DFT results

When stannite CuZn2GaSe4 is calculated with HSE06+SOC, the ni at 900 K is 4.7e+14 cm^-3.

When BaBi2Se4 [Cmcm] is calculated with r2SCAN+SOC (remark: The undoped crystal's own electrons and holes change the coefficient by 10 μV/K or more up to 10¹⁸ per cm³ at 300 K, up to 10¹⁹ at 600 K and up to 10²⁰ at 900 K, and the second set's often at heavier doping and lower temperature too. Those values, of which some even have their sign reversed, hang on the gap, and on giving electrons and holes the same relaxation time. r2SCAN usually makes a gap too narrow. HSE06 gives these bands a gap of 0.38 eV), the ni at room temperature is 4.1e+16 cm^-3, the ni at 600 K is 2.3e+18 cm^-3 and the ni at 900 K is 1.2e+19 cm^-3.

We ran HSE06+SOC on Bi2GeSe4 [R-3m] and found that its ni at room temperature is 3.9e+15 cm^-3, its ni at 600 K is 4.6e+17 cm^-3 and its ni at 900 K is 4.1e+18 cm^-3.

When ordered In0.5Ga0.5O [R-3m] is calculated with r2SCAN+SOC (remark: The undoped crystal's own electrons and holes change the coefficient by 10 μV/K or more up to 10¹⁹ per cm³ at 300 K, up to 10²⁰ at 600 K and up to 10²⁰ at 900 K, and the second set's often at heavier doping and lower temperature too. Those values hang on the overlap, and on giving electrons and holes the same relaxation time. r2SCAN can close a real gap. HSE06 gives these bands a gap of 0.05 eV), the ni at room temperature is 2.6e+19 cm^-3, the ni at 600 K is 4.3e+19 cm^-3 and the ni at 900 K is 6.7e+19 cm^-3.

When GeSeS [Pmm2] is calculated with HSE06+SOC, the ni at 600 K is 8.1e+15 cm^-3 and the ni at 900 K is 3.1e+17 cm^-3.

When AgZn2AlSe4 [I-42m] is calculated with r2SCAN+SOC, the ni at 900 K is 1.8e+15 cm^-3.

We ran HSE06+SOC on Cu3SbS3 [P212121] and found that its ni at 900 K is 2e+15 cm^-3.

When 3R-molybdenum sulfide selenide [R3m] is calculated with HSE06+SOC, the ni at 900 K is 4.3e+16 cm^-3.

When trigonal barium disilicide [P-3m1] is calculated with HSE06+SOC, the ni at room temperature is 1.4e+21 cm^-3, the ni at 600 K is 1.5e+21 cm^-3 and the ni at 900 K is 1.5e+21 cm^-3.

We ran r2SCAN+SOC on BaSbSe2F [P-1] (remark: The undoped crystal's own electrons and holes change the coefficient by 10 μV/K or more up to 10¹⁸ per cm³ at 900 K, and the second set's often at heavier doping and lower temperature too. Those values hang on the gap, and on giving electrons and holes the same relaxation time. r2SCAN usually makes a gap too narrow. HSE06 gives these bands a gap of 1.78 eV) and found that its ni at 900 K is 7.2e+16 cm^-3.

We ran r2SCAN+SOC on LiBaSb [P63/mmc] (remark: The undoped crystal's own electrons and holes change the coefficient by 10 μV/K or more up to 10¹⁸ per cm³ at 900 K, and the second set's often at heavier doping and lower temperature too. Those values hang on the gap, and on giving electrons and holes the same relaxation time. r2SCAN usually makes a gap too narrow. HSE06 gives these bands a gap of 1.04 eV) and found that its ni at 600 K is 9.3e+15 cm^-3 and its ni at 900 K is 3.4e+17 cm^-3.

When Li3DySb2 [P-3m1] is calculated with r2SCAN+SOC (remark: The undoped crystal's own electrons and holes change the coefficient by 10 μV/K or more up to 10¹⁹ per cm³ at 300 K, up to 10²⁰ at 600 K and up to 10²⁰ at 900 K, and the second set's often at heavier doping and lower temperature too. Those values, of which some even have their sign reversed, hang on the overlap, and on giving electrons and holes the same relaxation time. r2SCAN can close a real gap. In the DFT code and without spin-orbit coupling, HSE06 gives these bands a gap of 0.12 eV), the ni at room temperature is 2.3e+19 cm^-3, the ni at 600 K is 4.1e+19 cm^-3 and the ni at 900 K is 6.9e+19 cm^-3.

When ordered ZnSe0.8S0.2 [R3m] is calculated with r2SCAN+SOC, the ni at 900 K is 3.3e+14 cm^-3.

When yttrium pentaphosphide [P21/m] is calculated with HSE06+SOC, the ni at 600 K is 4.7e+16 cm^-3 and the ni at 900 K is 9.2e+17 cm^-3.

We ran HSE06+SOC on CaAl2Si2-type BaCd2As2 and found that its ni at 600 K is 2.1e+15 cm^-3 and its ni at 900 K is 9.5e+16 cm^-3.

We ran r2SCAN+SOC on BiRhSe [P213] (remark: The undoped crystal's own electrons and holes change the coefficient by 10 μV/K or more up to 10¹⁸ per cm³ at 300 K, up to 10¹⁹ at 600 K and up to 10²⁰ at 900 K, and the second set's often at heavier doping and lower temperature too. Those values hang on the gap, and on giving electrons and holes the same relaxation time. r2SCAN usually makes a gap too narrow. HSE06 gives these bands a gap of 0.54 eV) and found that its ni at room temperature is 1.2e+17 cm^-3, its ni at 600 K is 8.8e+18 cm^-3 and its ni at 900 K is 5.1e+19 cm^-3.

We ran r2SCAN+SOC on Ba3Mg2Cu2Sb4 [P-3m1] (remark: The undoped crystal's own electrons and holes change the coefficient by 10 μV/K or more up to 10¹⁹ per cm³ at 600 K and up to 10¹⁹ at 900 K, and the second set's often at heavier doping and lower temperature too. Those values hang on the gap, and on giving electrons and holes the same relaxation time. r2SCAN usually makes a gap too narrow. HSE06 gives these bands a gap of 0.56 eV) and found that its ni at room temperature is 6.1e+16 cm^-3, its ni at 600 K is 2.9e+18 cm^-3 and its ni at 900 K is 1.4e+19 cm^-3.

When YMgAl [P-62m] is calculated with HSE06+SOC, the ni at room temperature is 4.1e+20 cm^-3, the ni at 600 K is 4.5e+20 cm^-3 and the ni at 900 K is 5.3e+20 cm^-3.

We ran r2SCAN+SOC on BaCa2BiAs [P4mm] and found that its ni at 900 K is 2.4e+16 cm^-3.

We ran r2SCAN+SOC on rhodium diarsenide [P21/c] (remark: The undoped crystal's own electrons and holes change the coefficient by 10 μV/K or more up to 10¹⁹ per cm³ at 600 K and up to 10²⁰ at 900 K, and the second set's often at heavier doping and lower temperature too. Those values hang on the gap, and on giving electrons and holes the same relaxation time. r2SCAN usually makes a gap too narrow. HSE06 gives these bands a gap of 0.68 eV) and found that its ni at room temperature is 8.1e+15 cm^-3, its ni at 600 K is 2e+18 cm^-3 and its ni at 900 K is 1.9e+19 cm^-3.

When Ca2Ir2Si [C2/c] is calculated with HSE06+SOC, the ni at room temperature is 7.4e+20 cm^-3, the ni at 600 K is 7.7e+20 cm^-3 and the ni at 900 K is 8.5e+20 cm^-3.

We ran HSE06+SOC on YMgTl [P-62m] and found that its ni at room temperature is 1.6e+20 cm^-3, its ni at 600 K is 2e+20 cm^-3 and its ni at 900 K is 2.7e+20 cm^-3.

We ran r2SCAN+SOC on ordered GeSe0.75S0.25 [Pmn21] (remark: The undoped crystal's own electrons and holes change the coefficient by 10 μV/K or more up to 10¹⁸ per cm³ at 900 K, and the second set's often at heavier doping and lower temperature too. Those values hang on the gap, and on giving electrons and holes the same relaxation time. r2SCAN usually makes a gap too narrow. HSE06 gives these bands a gap of 1.11 eV) and found that its ni at 600 K is 1.3e+16 cm^-3 and its ni at 900 K is 5.7e+17 cm^-3.

We ran r2SCAN+SOC on C9H9Br2CuN2 [C2/m] (remark: The undoped crystal's own electrons and holes change the coefficient by 10 μV/K or more up to 10¹⁹ per cm³ at 300 K, up to 10²¹ at 600 K and up to 10²¹ at 900 K, and the second set's often at heavier doping and lower temperature too. Those values, of which some even have their sign reversed, hang on the gap, and on giving electrons and holes the same relaxation time. r2SCAN usually makes a gap too narrow. HSE06 gives these bands a gap of 1.19 eV; The holes are so heavy that they may hop rather than move in bands, which the calculation assumes) and found that its ni at room temperature is 2e+18 cm^-3, its ni at 600 K is 8.3e+19 cm^-3 and its ni at 900 K is 3.1e+20 cm^-3.

We ran r2SCAN+SOC on Zr2RuPtSb2 [I-42d] (remark: The undoped crystal's own electrons and holes change the coefficient by 10 μV/K or more up to 10¹⁸ per cm³ at 900 K, and the second set's often at heavier doping and lower temperature too. Those values hang on the gap, and on giving electrons and holes the same relaxation time. HSE06 gives these bands a gap of 1.59 eV) and found that its ni at 600 K is 5.4e+14 cm^-3 and its ni at 900 K is 1e+17 cm^-3.

We ran HSE06+SOC on Sc3SnB [Pm-3m] and found that its ni at room temperature is 1.9e+20 cm^-3, its ni at 600 K is 3.1e+20 cm^-3 and its ni at 900 K is 4.4e+20 cm^-3.

We ran r2SCAN+SOC on tin thiohypodiphosphate [R-3] and found that its ni at 900 K is 1.5e+16 cm^-3.

We ran HSE06+SOC on FeGa3 [P42/mnm] and found that its ni at 600 K is 2.3e+16 cm^-3 and its ni at 900 K is 1.1e+18 cm^-3.

We ran r2SCAN+SOC on ordered MoSe0.5S1.5 [P3m1] (remark: The undoped crystal's own electrons and holes change the coefficient by 10 μV/K or more up to 10¹⁹ per cm³ at 900 K, and the second set's often at heavier doping and lower temperature too. Those values hang on the gap, and on giving electrons and holes the same relaxation time. r2SCAN usually makes a gap too narrow. HSE06 gives these bands a gap of 1.16 eV) and found that its ni at 600 K is 4.3e+16 cm^-3 and its ni at 900 K is 1.1e+18 cm^-3.

We ran HSE06+SOC on CrN2 [P-6m2] and found that its ni at room temperature is 1.8e+15 cm^-3, its ni at 600 K is 5.2e+17 cm^-3 and its ni at 900 K is 5e+18 cm^-3.

When ζ-vanadium(V) oxide is calculated with r2SCAN+SOC (remark: The holes are so heavy that they may hop rather than move in bands, which the calculation assumes), the ni at 900 K is 1.2e+16 cm^-3.

We ran r2SCAN+SOC on ZnBeTe2 [P-4m2] and found that its ni at 900 K is 4.5e+14 cm^-3.